DFT results

formula  symmetry  functional  remark  lowest optical-branch frequency at the BZ center (negative for an imaginary mode) [1/cm]
Ti2NbVO8  Imm2, #44  DFT-PBEsol  -  44.66
Ta10W  C2/m  EAM (force field)  -  85.79
YScCSe  R3m, #160  PET-OMat-S (machine-learned potential)  -  132.4
IrSbP  P2_1/c, #14  DFT-PBEsol  -  97.36
Pt4CuAl3  Fmmm  DFT-PBEsol  doubtful: it relaxed to a cell whose proportions differ from the given one's by over 8%  66.28
V2WFe  Fm-3m, #225  DFT-PBEsol  -  232.8
Ti3C2N  Immm, #71  SevenNet-0 (machine-learned potential)  -  149.8
TiTa2NbMo4  R-3m, #166  MACE-MPA-0 (machine-learned potential)  -  108.9
Au6AgIn3  P2_1/m, #11  PET-OMAD-S (machine-learned potential)  -  26.40
Mg3Pd2Ag3  P-62m, #189  PET-OMat-S (machine-learned potential)  -  49.92
TiRuCoGe  F-43m  DFT-PBEsol  -  199.3
digallium pentatelluride  Cmc2_1, #36  SevenNet-l3i5+D3(BJ) (machine-learned potential)  -  19.16
Fr2NaAsBr6  Fm-3m, #225  DFT-PBEsol  -  20.78
ScFe6Ge4  R-3m, #166  DFT-PBEsol  not the ground state  82.90
RhSn4  P4/nbm, #125  DFT-PBEsol  -  51.56
RhPt2Sn4  R-3m, #166  DFT-PBEsol  -  58.30
PtV2Se6  C2/m, #12  rVV10  -  60.97
La3Rh2In3  C2/m, #12  PET-OMAD-S (machine-learned potential)  -  42.86
MoMnAs  F-43m, #216  DFT-PBEsol  -  211.4
NiPS  Pca2_1, #29  MACE-MPA-0 (machine-learned potential)  -  145.0
Al2PN  Cm, #8  PET-MAD-S 1.6 (machine-learned potential)  -  148.0
YZr2Ga  Cmcm, #63  DFT-PBEsol  -  66.58
SrInAlTe4  P4/nbm, #125  DFT-PBEsol  -  39.26
K2MnCl4Br2  I4/mmm  DFT-PBEsol  -  -28.40
V4AgTe8  F-43m, #216  DFT-PBEsol  -  63.98
ScHfZn2  Fm-3m, #225  PET-OMAD-S (machine-learned potential)  -  148.1
SrSn2Se3  Pmc2_1, #26  DFT-PBEsol  -  24.57
IrCu3  P4/nmm, #129  DFT-PBEsol  -  66.51
MgV2Ir3  P4/mmm  SevenNet-0 (machine-learned potential)  -  62.06
Ti2RhSi2  C2/m, #12  PET-OMat-S (machine-learned potential)  -  130.9
TiV2  I4/mmm, #139  MEAM (force field)  doubtful: it relaxed to a cell whose proportions differ from the given one's by over 8%  241.9
CoPt2Cu  I4/mmm, #139  PET-OMat-S (machine-learned potential)  -  99.21